First-principles data

Sr incorporated on the Ce sublattice (Sr_{Ce}) in Mg2CeSi2 (space group P4/mmm) (with 25% strontium) was studied in v2-sregTM, where its electronic DOS in a window of about ±0.4 eV centered on the Fermi energy equals 0.774 states/eV per atom, its electron spin polarization in an energy window around EF equals 50.02 %, its total magnetic moment per cell equals 2.788 Bohr magnetons and its largest atomic spin magnetic moment equals 0.847 Bohr magnetons.
Y5AgZn2 (space group Fmmm) was studied in OFR2, where its electronic DOS in a window of about ±0.4 eV centered on the Fermi energy equals 1.145 states/eV per atom.
Within DFT-r2SCAN, W incorporated on the Mo sublattice (W_{Mo}) in NbMoCo6 (space group Pmm2) (sublattice concentration 1/4) is found to have an electronic DOS in a window of about ±0.4 eV centered on the Fermi energy of 0.849 states/eV per atom, an electron spin polarization in an energy window around EF of -41.14 %, a total magnetic moment per cell of 24.72 Bohr magnetons and a largest atomic spin magnetic moment of 1.385 Bohr magnetons.
Sb incorporated on the Fe sublattice (Sb_{Fe}) in Fe2Al3Si (space group Fd-3m) (sublattice concentration 1/8) was studied in r²SCAN+rVV10 (remark: doubtful: the average over energy may be far from the value at the Fermi level itself, and can even change the other way), where its electronic DOS in a window of about ±0.4 eV centered on the Fermi energy equals 0.431 states/eV per atom.
Pd incorporated on the Si sublattice (Pd_{Si}) in ThSi2-type yttrium disilicide (sublattice concentration 1/20) was studied in DFT (LDA), where its electronic DOS in a window of about ±0.4 eV centered on the Fermi energy equals 0.422 states/eV per atom.
LaY3Ag2 (space group P4/mmm) was studied in optPBE-vdW, where its electronic DOS in a window of about ±0.4 eV centered on the Fermi energy equals 1.167 states/eV per atom.
Neutral Al on the Rh site (Al_{Rh}) in Ca2RhAl3 (space group P63/mmc) (cell size N_atoms = 36) was studied in r²SCAN+D3(BJ)-ATM+SOC, where its electronic DOS in a window of about ±0.4 eV centered on the Fermi energy equals 0.429 states/eV per atom.
Within DFT-HSE06, Ru substituting for Al in beta1-Cu3Al (space group Fm-3m) (1 in 8) is found to have an electronic DOS in a window of about ±0.4 eV centered on the Fermi energy of 0.260 states/eV per atom.
Within r²SCAN+D3(BJ), Sc8As3PSe4 (space group R-3m) is found to have an electronic DOS in a window of about ±0.4 eV centered on the Fermi energy of 0.407 states/eV per atom.
Within HISS, As substituting for Ge in Ba5Ge2Bi (space group Fmmm) (1 in 8) is found to have an electronic DOS in a window of about ±0.4 eV centered on the Fermi energy of 0.302 states/eV per atom.
Within N12, a neutral Pd vacancy (next to 9 Pd and 3 Pt) in Pt2Pd5 (space group C2/m) (28-atom cell) is found to have an electronic DOS in a window of about ±0.4 eV centered on the Fermi energy of 1.678 states/eV per atom.
Within v2-sregTM, As incorporated on the Se sublattice (As_{Se}) (site 2 of 4) in Ta2WSe4Te2 (space group P3m1) (sublattice concentration 1/16) (remark: doubtful: the cell's symmetry or starting geometry may have kept it from a lower structure) is found to have an electronic DOS in a window of about ±0.4 eV centered on the Fermi energy of 0.573 states/eV per atom.
Co5Ni2Al7 (space group P-1) was studied in DFT-r2SCAN, where its electronic DOS in a window of about ±0.4 eV centered on the Fermi energy equals 0.332 states/eV per atom, its electron spin polarization in an energy window around EF equals 35.82 % and its largest atomic spin magnetic moment equals 0.800 Bohr magnetons.
UFe2P2 (space group P4/nmm) was studied in DFT-PBEsol (remark: doubtful: the average over energy may be far from the value at the Fermi level itself, and can even change the other way), where its electronic DOS in a window of about ±0.4 eV centered on the Fermi energy equals 1.427 states/eV per atom.
A neutral Ca vacancy (site 1 of 2) in Ca2SnBiO6 (space group R3) (30-atom cell) was studied in DFT (LDA), where its electronic DOS in a window of about ±0.4 eV centered on the Fermi energy equals 0.124 states/eV per atom.
Within DFT-PBEsol, Sn substituting for Bi in a sheet of CuZnBi (1 in 8) (remark: doubtful) is found to have an electronic DOS in a window of about ±0.4 eV centered on the Fermi energy of 0.270 states/eV per atom.